Calculated properties

Task: estimate the RPBE//r2SCAN+rVV10 result for the etch step (*Si)(*SiH)2Si(OH) + HF(g) → (*Si)(*SiH)SiF(OH) + *SiH2 (HF breaking the Si-Si chain bond) on Si(110), with one H on each top Si atom (1.25 nm² cell) (remark: r2SCAN+rVV10 missed its lab check on barriers).
Answer: energy barrier from the adsorbed reactants to the transition state 1.93 eV, TS energy relative to isolated reactants 1.71 eV and reverse activation energy 1.31 eV

Q: What does ωB97M-V//r2SCAN+rVV10 give for the reaction O-H* + SiH3(nBu) → O-SiH2(nBu)* + H2 (SiH3(nBu) = butylsilane) on SiOCH model surface of methylated a-SiO$_{2}$ (2.8 Si-CH$_{3}$/nm², 1.4 OH/nm²) (simulation cell cross-section 1.45 nm²) (remark: r2SCAN+rVV10 missed its lab check on barriers; one patch of a glass that a learned potential made; the slab may have a lower form)?
A: The E$_{a}$ from the adsorbed state is 1.73 eV and the E$_{TS}$ relative to the separated reactants is 1.04 eV.

Q: What does ωB97M-V//r2SCAN+rVV10 give for the reaction NH2* + PhSH → SPh* + NH3 (PhSH = benzenethiol) on amorphous Si$_{3}$N$_{4}$ with 4.3×10¹⁴ cm⁻² NH$_{2}$ and 4.3×10¹⁴ cm⁻² NH (simulation cell cross-section 1.16 nm²) (remark: r2SCAN+rVV10 missed its lab check on barriers; a lower path may exist; its edge-sharing tetrahedra may be unusually reactive; one patch of a glass that a learned potential made; the slab has a lower form)?
A: The E$_{a}$ from the adsorbed state is 0.99 eV and the E$_{TS}$ relative to the separated reactants is 0.14 eV.

Task: estimate the ωB97M-V//r2SCAN+rVV10 result for the etch step (*Si)2(*SiCl)GeCl + HCl(g) → (*Si)2GeCl2 + *SiHCl (HCl breaking the Ge-Si dimer bond) on Si$_{0.5}$Ge$_{0.5}$(100)-(2×1) with one Cl per dimer atom (initial bond lengths at one Ge site: Ge–Cl 2.16 Å, Ge–Si 2.40, 2.41, 2.46 Å, cell area 1.22 nm²) (remark: r2SCAN+rVV10 missed its lab check on barriers; one random arrangement of the alloy).
Answer: intrinsic activation energy (relative to the adsorbed reactant) 1.94 eV, transition state energy with respect to the separated reactants 1.78 eV, reverse activation energy 1.69 eV and overall activation energy, taken as the largest climb from any state to a later one 1.94 eV

Task: estimate the RPBE//r2SCAN+rVV10 result for the etch step CF4(g) → CF3 (on 1 O) + F (on 1 Hf) (CF4 breaking its C-F bond) on pristine amorphous HfO$_{2}$ surface (1.19 nm^2 surface supercell) (remark: not checked against measurements; one patch of a glass that a learned potential made).
Answer: intrinsic activation energy (relative to the adsorbed reactant) 1.63 eV, transition state energy with respect to the separated reactants 1.90 eV, reverse activation energy 2.92 eV and overall activation energy, taken as the largest climb from any state to a later one 1.90 eV

Task: estimate the rev-vdW-DF2//r2SCAN+rVV10 result for the reaction AlMe3 → AlMe2* + Me* (AlMe3 = trimethylaluminium) on bare TiN(100) slab (simulation cell cross-section 1.16 nm²) (remark: r2SCAN+rVV10 missed its lab check on barriers).
Answer: E$_{a}$ from the adsorbed state 1.51 eV and E$_{TS}$ relative to the separated reactants -0.28 eV